Calculated properties

ThCr2Si2-type SrCo2Si2, r2SCAN-relaxed structure / r2SCAN + SOC + Boltzmann transport with a constant relaxation time (remark: the same calculation in r2SCAN missed its lab check on Hall coefficients for a constant mean free path; the mean Hall coefficient's sign depends on the scattering that is assumed) / ordinary R_H (B ∥ a, B → 0, 295 K) 4.64 ×10⁻¹⁰ m³/C / low-field ordinary Hall coefficient R_H at 295 K for B ∥ c -3.37 ×10⁻¹⁰ m³/C / orientationally averaged weak-field ordinary Hall coefficient at 295 K 1.97 ×10⁻¹⁰ m³/C
Y2B3C2 (No. 65), r²SCAN geometry, a < c < b setting / r2SCAN + SOC + Boltzmann transport with a constant mean free path (remark: the same calculation in r2SCAN missed its lab check; a component's sign depends on the scattering that is assumed) / ordinary R_H (B ∥ a, B → 0, 295 K) -0.467 ×10⁻¹⁰ m³/C / ordinary low-field Hall coefficient R_H for B ∥ b at 295 K (negative for electrons) -1.49 ×10⁻¹⁰ m³/C / low-field ordinary Hall coefficient R_H at 295 K for B ∥ c 2.52 ×10⁻¹⁰ m³/C / orientationally averaged weak-field ordinary Hall coefficient at 295 K 0.188 ×10⁻¹⁰ m³/C